Al<sub>7</sub>Pt<sub>4</sub>Ir [P2/m] by DFT (PBE) -> unit cell dimension a 5.173 Å, unit cell dimension b 4.335 Å, lattice constant c 9.578 Å, volumetric mass density 9.236 g/cm^3, average nearest-neighbor distance 2.502 Å, β (conventional cell) 103.5 deg
MoVSn2Se8 [Pm], +1.6% biaxial strain in the (001) plane by rev-vdW-DF2 -> unit cell dimension a 8.970 Å, unit cell dimension b 3.600 Å, lattice constant c 8.752 Å, volumetric mass density 5.973 g/cm^3, average nearest-neighbor distance 2.597 Å, shortest V–neighbor distance in the first coordination shell 2.448 Å
Cu<sub>3</sub>Sr<sub>2</sub>O<sub>5</sub> [Immm], biaxial ε<sub>∥</sub> = -2%, (100) plane by DFT (PBEsol) -> unit cell dimension a 3.477 Å, unit cell dimension b 3.836 Å, lattice constant c 17.99 Å, volumetric mass density 6.173 g/cm^3, average nearest-neighbor distance 2.044 Å, shortest Sr–neighbor distance in the first coordination shell 2.589 Å
InAuBa<sub>2</sub>Cl<sub>8</sub> [P4mm] by PBE+D3(BJ) -> unit cell dimension a 5.012 Å, lattice constant c 13.85 Å, volumetric mass density 4.153 g/cm^3, average nearest-neighbor distance 2.719 Å, shortest Ba–neighbor distance in the first coordination shell 2.964 Å, maximum first-shell bond length around barium 3.559 Å